First-principles data

Crystal  System  Method  Remark  Piezoelectric tensor component e$_{33}$ [C/m²]  Piezoelectric tensor component e$_{31}$ [C/m²]  Piezoelectric tensor component e$_{15}$ [C/m²]  Effective thin-film piezoelectric coefficient e$_{31}$,f [C/m²]
wurtzite GaN with Zn on 8.33% of the cation sites and Zr on 8.33% of the cation sites  (0001) film at -2% biaxial strain, one quasi-random Ga40Zn4Zr4N48 cell, single domain  PBEsol  not checked against measurements  0.81  -0.67  -0.40  -0.93